Simulation summary

r2SCAN meta-GGA run on GaRh2Mg8 (No. 12) finished: average Bader volume of Mg = 7.3 Å3, average Bader volume of Rh = 49.4 Å3, average Bader volume of Ga = 44.1 Å3
r²SCAN+rVV10 run on C12H14N6Ni (No. 2) finished: me* = 2.00 m_0
r2SCAN meta-GGA run on GaTi2ScN (No. 123) finished: avg. Im ε_inter for λ from 800 to 2500 nm = 20
r2SCAN meta-GGA run on Ir2TiHfSr (No. 119) finished: B0 = 122 GPa
r2SCAN meta-GGA run on Bi2PmLi3 (No. 164) finished: PDOS(EF) of promethium 5d orbitals per eV per atom of Pm = 0.10, PDOS(EF) of bismuth 6s orbitals per eV per atom of Bi = 0.00, PDOS(EF) of bismuth 6p orbitals per eV per atom of Bi = 0.019
r²SCAN+U shifted to the HSE06 gap run on PaCo2Cs2O6 (No. 11) finished: refractive index in the long-wavelength limit = 1.95, high-frequency dielectric constant ε∞ = 3.80, refractive index at 589 nm = 2.03, birefringence in the long-wavelength limit = 0.190, birefringence at a wavelength of 589 nm = 0.257, direct-transition absorption onset at α = 1 × 10⁴ cm⁻¹ = 2.94 eV
r2SCAN meta-GGA run on Pd4GeSe8 (No. 166) finished: Drude plasma frequency = 3.18 eV, root-mean-square Fermi velocity = 4.65 ×10⁵ m/s, ρλ = 24.8 ×10⁻¹⁶ Ω m², minimum plasma frequency = 3.15 eV, maximum plasma frequency = 3.20 eV, product of bulk resistivity and mean free path (ρ0λ) along the optimal axis = 24.5 ×10⁻¹⁶ Ω m²
HSE06 hybrid DFT run on K2Se3 (Cmc21) finished: theoretical band gap = 1.50 eV